Calculated properties

* a-In-Zn-O (cation ratio In:Zn = 1:1), O atom (of a hydroxyl; neighbours In at 2.12 Å (which has 6 O), In at 2.18 Å (6 O); H at 1.007 Å; 1.01 Å from the defect) at interstitial H (charge -1; as a hydroxyl; nearest metals In at 2.5 Å, In at 2.7 Å, In at 2.8 Å, In at 2.8 Å and In at 3.1 Å): HSE06 ΔSCF on r2SCAN geometries (remark: a learned potential made the glass; it may ionize in a larger cell; metals trap two of the electrons, and in HSE06 such forms are almost never as stable as charge +1; without the cell's charged background, about 0.2 eV higher per unit of positive charge) XPS chemical shift ΔEb of the O 1s level relative to its mean in the defect-free film 1.00 eV
* α-cristobalite SiO2(101) with 4.9 single silanols per nm², O atom (in C3H9O5Si; bonded to O and Si) of the adsorbed product of the step O-SiMe(OMe)2* + O3 → O-Si(OMe)2(OOOMe)* (earlier: SiMe(OMe)3 binds at O-H and loses OMe as MeOH), coverage 0.61 per nm²: PBEsol ΔSCF on r2SCAN+rVV10 geometries (remark: not checked against measurements; the product may have lower forms; less sure, as electrons probably drifted into a level that the hole pulls down) O 1s core-electron binding energy shift (ΔCEBE) relative to O bound to O in an isolated O3 molecule -3.41 eV
* clean W(110), O atom (in C4H10O2P; bonded to P, and to W of the surface; accepting an H bond from O) of reacted BuPO3H2 (split into C4H10O2P (on W) and OH (on W)), surface coverage 0.67 nm⁻²: r2SCAN ΔSCF on r2SCAN+rVV10 geometries (remark: not checked against measurements; other products may be lower) core-level O 1s binding-energy shift (relative to O bonded to P in gaseous BuPO3H2, after adding the adsorbate-free surface's work function) -0.87 eV, initial-state part of the O 1s shift (relative to O bonded to P in gaseous BuPO3H2, after adding the adsorbate-free surface's work function) 2.40 eV, final-state (screening) part of the O 1s shift (relative to O bonded to P in gaseous BuPO3H2, after adding the adsorbate-free surface's work function) -3.27 eV
* amorphous In-Ga oxide (In:Ga = 2:1), O atom (neighbours In at 2.09 Å (which has 5 O), In at 2.11 Å (6 O), In at 2.28 Å (6 O), In at 2.46 Å (6 O)), defect-free, quenched sample 6: HSE06 ΔSCF on r2SCAN geometries (remark: not checked against measurements; a learned potential made the glass) XPS chemical shift ΔEb of the O 1s level relative to its mean in the defect-free film -0.53 eV
* 4H-silicon carbide, O_i–Sc_Si center, 4H polytype, charge -1, on the Si site with 4 C at 1.88 to 1.89 Å and the C site with 4 Si at 1.89 Å, atom: O with 1 C at 1.41 Å, 1 Si at 1.61 Å and 1 Sc at 2.00 Å, part of the defect: HSE06 ΔSCF on r2SCAN geometries (remark: such values missed their lab check) O 1s binding energy minus that of oxygen substituting for carbon in charge state +2 -2.49 eV
* hydroxylated hexagonal La2O3(0001) (10.0 OH/nm²), surface O atom (bonded to 5 La; 3.4 Å below the adsorbate-free surface's top heavy atom) beside the adsorbed product of the step O-H* + O-AlMe2* → (O)2AlMe* + CH4 (earlier: AlMe3 monomer binds at O-H and loses Me as CH4), surface coverage 0.83 nm⁻²: HSE06 ΔSCF on r2SCAN+rVV10 geometries (remark: its lab check passed, but had no case like this; one of several forms of this termination; the surface is metastable, as it has a lower form; the substrate's O line converged slowly; the product may have lower forms; a little less sure, as it converged slowly) O 1s CLS relative to the substrate component -0.47 eV
* amorphous oxide with a metal composition of In:Ga:Zn = 10:1:1, O atom (neighbours In at 2.05 Å (which has 5 O), In at 2.09 Å (6 O), In at 2.10 Å (4 O); 2.18 Å from the defect) at an O vacancy (charge +2; the missing O was bonded to 4 In; nearest metals In at 2.2 Å, In at 2.4 Å, In at 2.7 Å, In at 2.8 Å and In at 3.5 Å): LAK ΔSCF on r2SCAN geometries (remark: not checked against measurements; a learned potential made the glass; without the cell's charged background, about 0.2 eV higher per unit of positive charge) XPS chemical shift ΔEb of the O 1s level relative to its mean in the defect-free film 0.15 eV
* amorphous HfO2 on amorphous Al2O3, O atom (bonded to 3 Al at 1.78 to 1.93 Å; 4.3 Å from the defect's centre; 5.1 Å into the amorphous Al2O3 from the other interface) at an O vacancy (charge +2; 4.2 Å into the amorphous Al2O3 from the interface) in a stack: HSE06 ΔSCF (remark: atoms' shifts narrowly missed their lab check; one small model of the interface; includes a wider rearrangement of the stack) O 1s XPS peak shift toward higher binding energy from the average position inside the amorphous Al2O3 before the defect is introduced 0.96 eV
* orthorhombic Hf0.5Zr0.5O2(100) film on an amorphous Al2O3 substrate, added O atom (bonded to 3 Al at 1.76 to 1.86 Å; 3.4 Å into the amorphous Al2O3 from the interface) at interstitial O (charge -2; 3.4 Å into the amorphous Al2O3 from the interface) in a stack: PBEsol ΔSCF on HSE06 geometries (remark: atoms' shifts narrowly missed their lab check; one small model of the interface; the alloy is an ordered stand-in; includes a wider rearrangement of the stack; a lower structure may be missing; includes this model's interface dipole) O 1s core-level binding-energy shift relative to the mean line inside the defect-free orthorhombic Hf0.5Zr0.5O2 -0.33 eV, initial-state part of the O 1s CLS referenced to the defect-free o-Hf0.5Zr0.5O2 mean line -1.30 eV, final-state contribution to the O 1s core-level shift relative to the average line inside defect-free orthorhombic Hf0.5Zr0.5O2 0.97 eV
* amorphous oxide with a metal composition of In:Ga:Zn = 2:1:2, O atom (of those within 4 Å) whose 1s level changes most at interstitial H (charge -1): LAK ΔSCF on r2SCAN geometries (remark: not checked against measurements; a learned potential made the glass; without the cell's charged background, about 0.2 eV higher per unit of positive charge; some sites aren't minima in HSE06; some sites include a lasting rearrangement of the glass; most sites probably have a lower form) O 1s core-level binding energy shift relative to the O average in the defect-free film, averaged over the 4 sites bonded to 1 In and 3 Zn -0.42 eV
* alpha-aluminium oxide (space group R-3c), La_Al–Cl_O center, charge +1, atom: O with 4 Al at 1.89 to 2.13 Å and 1 La at 2.68 Å, 2.7 Å from the defect: r2SCAN ΔSCF (remark: such values missed their lab check) O 1s core-electron binding energy shift (ΔCEBE) relative to the pristine lattice 0.38 eV, initial-state term of ΔEB(O 1s) (defective minus perfect crystal) 0.68 eV, screening contribution to the O 1s binding-energy shift with respect to the pristine crystal -0.30 eV
* amorphous Al2O3 on amorphous InGa3Zn2O8, O atom (bonded to 1 O at 1.46 Å and 2 Al at 1.87 to 1.90 Å; bonded to the added O; 3.4 Å into the amorphous Al2O3 from the interface) at interstitial O (charge 0; 2.9 Å into the amorphous Al2O3 from the interface) in a stack: PBEsol ΔSCF on HSE06 geometries (remark: atoms' shifts narrowly missed their lab check; one small model of the interface; includes a wider rearrangement of the stack; a final state kept from drawing electrons into an empty level) ΔEB(O 1s) relative to the same atom in the defect-free system 2.46 eV, O 1s chemical shift due to initial-state effects, relative to the same atom in the defect-free system 2.80 eV, final-state relaxation contribution to the O 1s BE shift vs. the same atom with no defect -0.34 eV
* a-In-Ga-O (cation ratio In:Ga = 1:1), O atom (neighbours Ga at 1.83 Å (which has 5 O), Ga at 1.88 Å (5 O), Ga at 1.99 Å (6 O); 2.65 Å from the defect) at interstitial H (charge -1; as H on metal; nearest metals Ga at 1.5 Å, In at 2.3 Å, Ga at 3.2 Å, In at 3.3 Å and Ga at 3.3 Å): LAK ΔSCF on r2SCAN geometries (remark: not checked against measurements; a learned potential made the glass; usually not the lowest form at this charge; without the cell's charged background, about 0.2 eV higher per unit of positive charge) XPS chemical shift ΔEb of the O 1s level relative to its mean in the defect-free film 0.30 eV
* TiN(001)/monoclinic ZrO2(010)/TiN(001) capacitor with excess oxygen (5.5 atoms/nm²), O atom (bonded to 3 Zr at 2.09 to 2.11 Å; 2.8 Å from the defect's centre; 4.7 Å into the monoclinic ZrO2(010) from the electrode's outer plane) at interstitial O (4.3 Å into the monoclinic ZrO2(010) from the electrode's outer plane) in a stack: PBEsol ΔSCF on r2SCAN geometries (remark: atoms' shifts narrowly missed their lab check; one small model of the interface; includes a wider rearrangement of the stack) ΔEB(O 1s) relative to the same atom in the defect-free system -0.40 eV, O 1s chemical shift due to initial-state effects, relative to the same atom in the defect-free system -0.41 eV, final-state relaxation contribution to the O 1s BE shift vs. the same atom with no defect 0.01 eV
* a-In-Zn-O (cation ratio In:Zn = 1:2), O atom (neighbours Zn at 1.94 Å (which has 4 O), Zn at 1.98 Å (4 O), Zn at 2.02 Å (4 O), In at 2.13 Å (4 O); 2.59 Å from the defect) at an O vacancy holding two H (charge 0; as two H on metals; the missing O was bonded to 1 In and 3 Zn; nearest metals Zn at 1.8 Å, In at 1.8 Å, Zn at 2.2 Å, Zn at 2.7 Å and In at 3.2 Å): HSE06 ΔSCF on r2SCAN geometries (remark: not checked against measurements; a learned potential made the glass) XPS chemical shift ΔEb of the O 1s level relative to its mean in the defect-free film 0.01 eV